Calculated properties

Compound, Symmetry, System, Theory, Remark, Result
bare W(110) surface, -, "pentanenitrile adsorbed, 1.13 nm² cell, gas at 10 Pa", transition-state theory on rev-vdW-DF2//r2SCAN+rVV10, this method missed its lab check on desorption, "log10 of the equilibrium fractional coverage by the intact molecule, ignoring reactions (250 °C) 0.0"
quartz (SiO2), P3_221, "hydrogen-on-oxygen substitution (H_O), with the pure elements as reservoirs", rev-vdW-DF2 with HSE06 band edges, not checked against measurements, formation energy with Fermi level in mid gap 5.73 eV; most stable charge with Fermi level in mid gap 1 e